{"formula": "cubic perovskite cesium magnesium fluoride", "case": "(001) plane strained biaxially by +2.4%, remaining dimensions unchanged", "xc": "PBEsol", "lowest optical-branch frequency at the BZ center (negative for an imaginary mode) [1/cm]": 136.7, "orientationally averaged electronic relative permittivity εr,∞": 2.449, "zero-frequency electronic refractive index (directional average)": 1.565, "optical birefringence (extraordinary minus ordinary)": 0.000}